compound	symmetry	case	theory	remark	result
wurtzite CdS	P63mc	tungsten-for-cadmium substitution (WCd)	r2SCAN+rVV10	the spin is unsure	unpaired electron number in the q = +3 state 1; unpaired electron number in the q = +2 state 2; on-site magnetic moment of W in the +3 charge state, integrated over the PAW sphere 0.75 Bohr magnetons; on-site magnetic moment of W in the +2 charge state, integrated over the PAW sphere 1.49 Bohr magnetons
alpha-Ga2O3	R-3c	Fe on Ga's site	r²SCAN	-	unpaired electron number in the q = +2 state 3; unpaired electron number in the q = 0 state 5; unpaired electron number in the q = -1 state 4; on-site magnetic moment of Fe in the +2 charge state, integrated over the PAW sphere 2.48 Bohr magnetons; on-site magnetic moment of Fe in the 0 charge state, integrated over the PAW sphere 4.12 Bohr magnetons; on-site magnetic moment of Fe in the -1 charge state, integrated over the PAW sphere 3.61 Bohr magnetons
rutile GeO2	-	sulfur-for-oxygen substitution (SO)	r²SCAN	-	unpaired electron number in the q = +2 state 0.0; unpaired electron number in the q = +1 state 1; unpaired electron number in the q = 0 state 0.0; on-site magnetic moment of S in the +1 charge state, integrated over the PAW sphere 0.49 Bohr magnetons
ferroelectric LiNbO3	R3c	Al on Li's site	r²SCAN	-	unpaired electron number in the q = +2 state 0.0; unpaired electron number in the q = +1 state 1
monoclinic yttrium aluminum nitride (YAl3N4)	Cm	boron-for-nitrogen substitution (BN), ordered alloy structure, 2a position with a local environment of 2 Al and 2 Y, site–neighbour distances averaging 1.99 Å	r²SCAN	-	unpaired electron number in the q = +5 state 1; unpaired electron number in the q = +4 state 0.0; unpaired electron number in the q = +2 state 0.0; unpaired electron number in the q = +1 state 1; unpaired electron number in the q = 0 state 0.0; unpaired electron number in the q = -1 state 1
2H-MoTe2	P63/mmc	silicon-for-molybdenum substitution (SiMo)	r2SCAN+rVV10	the spin is unsure	unpaired electron number in the q = +2 state 0.0; unpaired electron number in the q = 0 state 2; unpaired electron number in the q = -1 state 1; unpaired electron number in the q = -2 state 0.0; on-site magnetic moment of Si in the 0 charge state, integrated over the PAW sphere 0.01 Bohr magnetons; on-site magnetic moment of Si in the -1 charge state, integrated over the PAW sphere 0.01 Bohr magnetons
rhombohedral TiBaO3	-	fluorine interstitial (F_i)	r²SCAN	the spin is unsure; a lower state may be missing	unpaired electron number in the q = +1 state 0.0; unpaired electron number in the q = -1 state 0.0
molybdenite (MoS2)	P63/mmc	zirconium-for-molybdenum substitution (ZrMo)	r2SCAN+rVV10	the spin is unsure	unpaired electron number in the q = 0 state 0.0; unpaired electron number in the q = -1 state 1; unpaired electron number in the q = -2 state 0.0; on-site magnetic moment of Zr in the -1 charge state, integrated over the PAW sphere 0.06 Bohr magnetons